Simulation summary

DFT-HSE06 run on Ca1 Na3 O7 Y3 [R3, rhombohedral] finished: ΔHf = -2.9 eV per atom
DFT-r2SCAN run on LuScC [R-3m] finished: ΔHf = -0.5 eV per atom